Simulation summary

clean (110) surface of molybdenum, tricarbonyl(trimethylenemethane)ruthenium adsorbed on a full inhibitor layer of acetic acid (bound by AcOH → C2H3O* + O* + ½ H2; 3.9 per nm²), A = 1.54 nm² per cell by r2SCAN+rVV10 (remark: the inhibitors move aside, over an unknown barrier) => d(C_ads–Mo_surf), shortest 2.92 Å, z-position of the precursor Ru relative to the top heavy atom of the undisturbed layer 1.9 Å, Bader net charge of the adsorbate -0.02 e